DFT results

Compound & Symmetry & System & Theory & Remark & Result \\
\hline
Mg$_2$Pd$_4$AuBi & R$\bar{3}$m & (11$\bar{2}$0) surface plane, 9.1 Å thick film & HSE12s & doubtful: it includes the strain energy of another functional's geometry & surface energy per unit area 0.89 J m-2 \\
La2Ni2GeSi & P-6m2 & - & HSE06 & - & calculated energy band gap 0.00 eV \\
Mn$_5$NiS$_8$ & I$\bar{4}$m2 & Co on the Mn site (6-fold site), substitution level 1/10 & optB88-vdW & - & DOS within ~0.4 eV of E$_F$ 0.521 states/eV per atom; near-E$_F$ spin polarization -37.56 %; total spin moment per cell 8.027 μ_B; max. atomic spin moment m$_s$ 3.304 μ_B \\
Sc$_3$Te$_4$ & C2/m & (1 1 0) surface plane, 7.8 Å thick film & r2SCAN & - & DOS within ~0.2 eV of E$_F$ 0.614 states/eV per atom \\
TiZrCoSi$_2$ & F222 & - & PBEsol & doubtful: it relaxed to a cell whose proportions differ from the given one's by over 8% & volume 15.0 Å³ per atom \\
ZrTiSn$_2$Se$_8$ & P3m1 & neutral Sn vacancy (site 2 of 2), cell size N$_{atoms}$ = 48 & r2SCAN+D3(BJ)-ATM & doubtful: the moment doesn't fit the electron count, so bands are partly filled on this k-mesh & total spin moment per cell 3.779 μ_B; max. atomic spin moment m$_s$ 0.477 μ_B \\
Hf$_4$ZrC$_2$N$_3$ & C2/m & (1 0 0) surface plane, 9.3 Å thick film & HSE06 & - & calculated energy band gap 0.00 eV \\
MgScZnIn & F$\bar{4}$3m & - & r2SCAN & - & lattice constant a 6.829 Å \\